Computed values

We ran HSE06 on Ba$_{2}$AlBiO$_{6}$ [#225] and found that its calculated smallest direct gap is 1.381 eV.
When ordered TiCl$_{1.5}$Br$_{1.5}$ [#38] is calculated with HSE06+D3(BJ), the calculated smallest direct gap is 1.413 eV.